First-principles data

Q: What does DFT-HSE06 give for half-Heusler ZnLiSb?
A: The computed smallest direct band-gap energy E_g,dir is 1.60 eV and the computed E_g (with SOC) is 0.91 eV.

Q: What does DFT-r2SCAN give for Fe4AlSi3 (space group R3)?
A: The magnetization M is 0.7 μB per atom.

Task: estimate the DFT-r2SCAN result for Ba3SiO4(O2) (space group C2/c).
Answer: calculated density 5.32 g/cc, ΔE vs. competing phases 69 meV atom⁻¹ and cohesive energy 5.62 eV per atom

Task: estimate the r2SCAN+rVV10 result for CdLu₂Se₄ (space group Imma).
Answer: volume 26 A^3/atom

Q: What does DFT-r2SCAN give for NbTa₁₂Lu₃O₃₆ (space group Pm) (remark: the magnetic order is undecided)?
A: The magnetization M is 0.0 μB per atom.

Task: estimate the DFT-HSE06 result for CrFeLi₂O₄ (space group C2/m).
Answer: computed bandgap energy 2.6 eV

Q: What does DFT-r2SCAN give for SbAsO₄ (space group P2₁/m)?
A: The computed bandgap energy is 3.9 eV.

Q: What does r2SCAN+rVV10 give for Bi₂NaOS₂Cl (space group P4/nmm)?
A: The volume is 22 A^3/atom.

Task: estimate the DFT-r2SCAN result for Li17Zn15N16 (space group Cmm2).
Answer: shear modulus 91 GPa and Young's modulus E 220 GPa

Q: What does r2SCAN, without spin-orbit coupling, averaged at 300 K, over all directions give for ZnBa₂As₂S₆ (space group P2₁)?
A: The ⟨m_h*⟩ is 4.11 mₑ.

Task: estimate the r2SCAN+rVV10 result for Li₂CO₃·H₂O (space group P2₁/c).
Answer: volume 8 A^3/atom

Task: estimate the DFT-r2SCAN result for La₂NSeF (space group P2₁/m).
Answer: heat of formation -2.7 eV per atom